First-principles data

PBEsol run on tetragonal Sc3In2N5 (I4/mmm) finished: bulk modulus B_0 = 197 GPa